| crystal | method | remark | result |
|---|---|---|---|
| gas-phase reaction Si(OEt)4 + NH3 → Si(NH2)(OEt)3 + EtOH | r2SCAN-D4//PBE0-D3(BJ) | not checked against measurements; the barrier from the reactants' complex may be much higher | one-step enthalpic barrier at 298 K, measured from the isolated reactants 107.1 kJ mol⁻¹ |
| the reaction CH2CO* → CH2* + CO* on Mo(111) | RPBE//rev-vdW-DF2 | not checked against measurements | reaction energy with each species adsorbed separately 0.14 eV |